{"formula": "AuCu", "sg": "Pm-3m, cubic", "case": "(110) face, 6.5 Å film", "xc": "DFT-LDA", "remark": "doubtful: it includes the strain energy of another functional's geometry", "surface energy [J/m2]": 1.45}
{"formula": "ZnCr2SnO6", "sg": "R3, rhombohedral", "case": "neutral O vacancy defect (site 1 of 2), 40-atom cell", "xc": "r²SCAN", "net spin moment of the cell [μB]": 24, "largest spin moment on one atom [μB]": 2.640}
{"formula": "NbSe2ICl", "sg": "P-1", "case": "neutral I-on-Cl antisite, 30-atom cell, from the pure elements", "xc": "HSE06+D3(BJ)", "remark": "doubtful: it includes the strain energy of another functional's geometry", "formation energy [eV]": 0.58}
{"formula": "BaSrPt", "sg": "F-43m, cubic", "case": "(110) face, 21.0 Å film", "xc": "sX-LDA", "remark": "doubtful: it includes the strain energy of another functional's geometry", "surface energy [J/m2]": 0.46}
{"formula": "RbSbO2", "sg": "C2/c, monoclinic", "case": "(001) face, 4.7 Å film", "xc": "HSE12s+SOC", "ionization potential [eV]": 5.13}
{"formula": "B2 MoW", "xc": "SevenNet-0 (machine-learned potential)", "shear modulus (Hill average) [GPa]": 16.44, "Young's modulus (Hill average) [GPa]": 48.38, "energy of mixing from Mo and W in the Im-3m structure [meV/atom]": -25.43, "Poisson's ratio (Hill average)": 0.471, "longitudinal speed of sound in a polycrystal [km/s]": 4.580, "transverse speed of sound in a polycrystal [km/s]": 1.066}
{"formula": "Sr2MnFeO6", "sg": "P4/mmm", "case": "neutral Sr vacancy, 40-atom cell, from the pure elements", "xc": "GGA-PBEsol", "formation energy [eV]": 7.96}
{"formula": "Ba2LaAg6", "sg": "P6/mmm, hexagonal", "case": "(10-10) face, 7.2 Å film", "xc": "HSE", "remark": "doubtful: it includes the strain energy of another functional's geometry", "surface energy [J/m2]": 0.61}
{"formula": "V4WRu", "sg": "Cmmm", "case": "(100) surface, 6.3 Å film", "xc": "r2SCAN+SOC", "density of states within about 0.2 eV of the Fermi level [states/eV per atom]": 1.151}
{"formula": "Hf4AlC2Sb", "sg": "P-6m2, hexagonal", "case": "Ge dopant on a Sb site, 1 in 4", "xc": "GGA-PBEsol", "substitution energy [eV]": -0.31}
{"formula": "In2Al3P4Sb", "sg": "Cm, monoclinic", "case": "neutral H in an interstitial position, 30-atom cell", "xc": "AK13", "calculated widest gap near the Fermi level [eV]": 1.599, "calculated gap between filled and empty levels [eV]": 0.000}
{"formula": "Pb5S3Se2", "sg": "C2/m", "case": "(100) surface, 12.2 Å film", "xc": "HSE", "surface energy [J/m2]": 0.34}